Calculated properties

## low-density amorphous structure of InGaZnO<sub>4</sub> at 5.24 grams per cubic centimetre, Zn atom (neighbours O at 1.87 and 1.91 Å; nearest metal In at 2.91 Å; 1.84 Å from the defect) at an O vacancy holding one H (charge 0; as H on metal; the missing O was bonded to 1 In and 2 Zn; nearest metals Zn at 1.8 Å, In at 1.9 Å, Zn at 2.1 Å, Zn at 2.5 Å and Zn at 3.2 Å)
HSE06 on r²SCAN geometries results
remark: a learned potential made the glass; this form is never the stable one in HSE06
integrated s spin density within the atom's PAW sphere: 0.047 electrons
p-projected spin density integrated over the atomic PAW sphere: 0.047 electrons
d-projected spin population within the atomic PAW sphere: 0.009 electrons

## amorphous multicomponent oxide with In, Ga and Zn cations in a mole ratio of 1:2:1, O atom (neighbours Ga at 1.87 Å (which has 4 O), Ga at 1.91 Å (5 O), Ga at 1.92 Å (5 O); 2.34 Å from the defect) at interstitial H (charge 0; as H on metal; nearest metals Zn at 1.7 Å, Zn at 2.6 Å, Ga at 2.9 Å, Ga at 3.2 Å and Zn at 3.3 Å)
HSE06 on r²SCAN geometries results
remark: a learned potential made the glass; the structure isn't a minimum in HSE06; this form is never the stable one in HSE06
integrated s spin density within the atom's PAW sphere: 0.003 electrons
p-projected spin density integrated over the atomic PAW sphere: 0.040 electrons

## amorphous-phase Ga<sub>2</sub>O<sub>3</sub>, O atom (neighbours Ga at 1.85 Å (which has 4 O), Ga at 1.89 Å (5 O), Ga at 1.91 Å (3 O); 3.06 Å from the defect) at an O vacancy (charge +1; the missing O was bonded to 3 Ga; nearest metals Ga at 1.8 Å, Ga at 2.1 Å, Ga at 3.0 Å, Ga at 3.2 Å and Ga at 3.3 Å)
HSE06 on r²SCAN geometries results
remark: a learned potential made the glass; this form is never the stable one in HSE06
integrated s spin density within the atom's PAW sphere: 0.008 electrons
p-projected spin density integrated over the atomic PAW sphere: 0.065 electrons

## amorphous Ga-Zn-O with Ga:Zn = 1:1, Zn atom (neighbours O at 1.89, 1.90, 1.95 and 2.34 Å; nearest metal Zn at 3.05 Å; 4.89 Å from the defect) at an O vacancy (charge +1; the missing O was bonded to 2 Ga and 2 Zn; nearest metals Zn at 1.9 Å, Ga at 2.0 Å, Ga at 2.5 Å, Zn at 2.6 Å and Zn at 3.1 Å)
HSE06 on r²SCAN geometries results
remark: a learned potential made the glass; this form is never the stable one in HSE06
integrated s spin density within the atom's PAW sphere: 0.003 electrons
p-projected spin density integrated over the atomic PAW sphere: 0.002 electrons
d-projected spin population within the atomic PAW sphere: 0.001 electrons

## amorphous Ga-Zn-O with Ga:Zn = 1:2, Zn atom (neighbours O at 1.94, 1.95 and 2.01 Å; nearest metal Zn at 2.90 Å; 3.78 Å from the defect) at an O vacancy holding one H (charge 0; as H on metal; the missing O was bonded to 1 Ga and 3 Zn; nearest metals Zn at 1.7 Å, Zn at 1.9 Å, Zn at 2.3 Å, Ga at 2.7 Å and Zn at 3.3 Å)
HSE06 on r²SCAN geometries results
remark: a learned potential made the glass; this form is never the stable one in HSE06
integrated s spin density within the atom's PAW sphere: 0.028 electrons
p-projected spin density integrated over the atomic PAW sphere: 0.027 electrons
d-projected spin population within the atomic PAW sphere: 0.006 electrons

## amorphous In-Ga-O with In:Ga = 1:5, H atom (no metal; nearest O at 2.12 and 2.59 Å) with the most spin in its sphere at interstitial H (charge 0; as unbonded H; nearest metals Ga at 2.2 Å, Ga at 2.9 Å, Ga at 3.0 Å, Ga at 3.1 Å and Ga at 3.1 Å)
HSE06 on r²SCAN geometries results
remark: a learned potential made the glass; this form is never the stable one in HSE06
integrated s spin density within the atom's PAW sphere: 0.335 electrons

## amorphous multicomponent oxide with In, Ga and Zn cations in a mole ratio of 1:1:2, In atom (neighbours O at 2.06, 2.22, 2.26, 2.33, 2.52 and 2.55 Å; nearest metal Zn at 2.77 Å; 2.78 Å from the defect) with the most spin in its sphere at an O vacancy (charge +1; the missing O was bonded to 2 In and 2 Zn; nearest metals Zn at 1.7 Å, In at 2.3 Å, In at 2.8 Å, Zn at 3.1 Å and Ga at 3.1 Å)
HSE06 on r²SCAN geometries results
remark: a learned potential made the glass; it may ionize in a larger cell; this form is never the stable one in HSE06
integrated s spin density within the atom's PAW sphere: 0.103 electrons
p-projected spin density integrated over the atomic PAW sphere: 0.044 electrons
d-projected spin population within the atomic PAW sphere: 0.005 electrons

## amorphous multicomponent oxide with In, Ga and Zn cations in a mole ratio of 1:3:2, Zn atom (neighbours O at 1.92, 2.01, 2.03 and 2.25 Å; H at 1.60 Å; nearest metal Zn at 2.81 Å; 1.6 Å from the defect) at interstitial H (charge 0; as H on metal; nearest metals Zn at 1.6 Å, Ga at 2.5 Å, Zn at 2.8 Å, Ga at 3.0 Å and In at 3.2 Å)
LAK on r²SCAN geometries results
remark: a learned potential made the glass; the structure isn't a minimum in HSE06; this form is never the stable one in HSE06
integrated s spin density within the atom's PAW sphere: 0.005 electrons
p-projected spin density integrated over the atomic PAW sphere: 0.006 electrons
d-projected spin population within the atomic PAW sphere: 0.129 electrons

## amorphous In-Ga-Zn oxide (In:Ga:Zn = 3:1:1), H atom (neighbours In at 1.77 Å (which has 4 O), Ga at 2.02 Å (4 O); nearest O at 2.36 and 2.60 Å) at an O vacancy holding two H (charge +1; as two H on metals; the missing O was bonded to 1 In and 3 Zn; nearest metals Zn at 2.0 Å, Zn at 2.1 Å, In at 2.2 Å, Zn at 2.8 Å and Zn at 3.3 Å)
LAK on r²SCAN geometries results
remark: a learned potential made the glass; the structure isn't a minimum in HSE06; this form is never the stable one in HSE06
integrated s spin density within the atom's PAW sphere: 0.035 electrons

## amorphous multicomponent oxide with In, Ga and Zn cations in a mole ratio of 1:1:4, In atom (neighbours O at 2.09, 2.11, 2.24, 2.34 and 2.49 Å; nearest metal Zn at 2.94 Å; 1.93 Å from the defect) with the most spin in its sphere at an O vacancy (charge +1; the missing O was bonded to 1 In, 1 Ga and 1 Zn; nearest metals In at 1.9 Å, Zn at 2.2 Å, Ga at 2.8 Å, Zn at 3.1 Å and Zn at 3.3 Å)
LAK on r²SCAN geometries results
remark: a learned potential made the glass; it may ionize in a larger cell; this form is never the stable one in HSE06
integrated s spin density within the atom's PAW sphere: 0.131 electrons
p-projected spin density integrated over the atomic PAW sphere: 0.058 electrons
d-projected spin population within the atomic PAW sphere: 0.002 electrons